Simulation summary

Mg<sub>5</sub>Y [Cmmm], strained +3.6% in shear between [001] and [100]
functional: MS-PBEl
D(E) averaged from about 0.2 eV below to about 0.2 eV above E<sub>F</sub>: 0.566 states/eV per atom
elastic strain energy: 3.095 meV atom⁻¹
σ<sub>shear</sub>: 1.126 GPa

CuNb2S5O [P1], +4.5% uniaxial strain along [010], other dimensions held
functional: PBEsol
D(E) averaged from about 0.2 eV below to about 0.2 eV above E<sub>F</sub>: 0.290 states/eV per atom
elastic strain energy: 10.70 meV atom⁻¹
applied uniaxial stress (σ > 0 for tension): 3.667 GPa

Y2GaSb4 [P-4m2]
functional: PBEsol
D(E) averaged from about 0.2 eV below to about 0.2 eV above E<sub>F</sub>: 0.372 states/eV per atom
G<sub>VRH</sub>: 28.25 GPa
E<sub>VRH</sub>: 73.03 GPa
single-crystal elastic constant C11: 106.5 GPa
single-crystal elastic constant C12: 57.71 GPa
single-crystal elastic constant C13: 45.89 GPa

In<sub>3</sub>Zn<sub>2</sub>Sn [P4/mmm], keeping the Mg<sub>3</sub>Zn<sub>2</sub>Sn lattice
functional: r²SCAN+SOC
D(E) averaged from about 0.2 eV below to about 0.2 eV above E<sub>F</sub>: 0.384 states/eV per atom

VPtGa [P63/mmc]
functional: HSE06
remark: not the ground state; doubtful
D(E) averaged from about 0.2 eV below to about 0.2 eV above E<sub>F</sub>: 0.638 states/eV per atom
G<sub>VRH</sub>: 49.84 GPa
E<sub>VRH</sub>: 137.9 GPa
single-crystal elastic constant C11: 363.3 GPa
single-crystal elastic constant C12: 185.6 GPa
single-crystal elastic constant C13: 119.5 GPa

Pt<sub>3</sub>Al [Pm-3m], -3.6% biaxial strain in (001), no Poisson relaxation
functional: HSE06
D(E) averaged from about 0.2 eV below to about 0.2 eV above E<sub>F</sub>: 0.500 states/eV per atom
mean Fermi speed: 4.768 10⁵ m/s
elastic strain energy: 74.12 meV atom⁻¹
half-trace of the in-plane stress tensor (compression negative): -25.20 GPa

Nb<sub>3</sub>Ta<sub>2</sub>Mo [Amm2]
functional: HSE06
D(E) averaged from about 0.2 eV below to about 0.2 eV above E<sub>F</sub>: 0.946 states/eV per atom

Cu<sub>2</sub>HfAs<sub>2</sub> [P-3m1]
functional: LDA
D(E) averaged from about 0.2 eV below to about 0.2 eV above E<sub>F</sub>: 0.157 states/eV per atom

ordered Al<sub>0.75</sub>In<sub>0.25</sub>Se [Pm-3m]
functional: PBEsol
remark: doubtful
D(E) averaged from about 0.2 eV below to about 0.2 eV above E<sub>F</sub>: 0.493 states/eV per atom

PdIn2 [I4/mcm], +0.8% biaxial strain in the (100) plane
functional: r²SCAN
D(E) averaged from about 0.2 eV below to about 0.2 eV above E<sub>F</sub>: 0.358 states/eV per atom
elastic strain energy: 1.053 meV atom⁻¹
half-trace of the in-plane stress tensor (compression negative): 0.858 GPa

TiZr<sub>2</sub>V [F-43m], keeping the TiNb<sub>2</sub>V lattice
functional: r²SCAN
D(E) averaged from about 0.2 eV below to about 0.2 eV above E<sub>F</sub>: 1.637 states/eV per atom
mean Fermi speed: 3.358 10⁵ m/s
direction-averaged Drude plasma frequency: 5.992 eV
direction-averaged ρλ: 5.719 10⁻¹⁶ Ω m²

MAX-phase Hf<sub>2</sub>SnN
functional: LDA
D(E) averaged from about 0.2 eV below to about 0.2 eV above E<sub>F</sub>: 0.373 states/eV per atom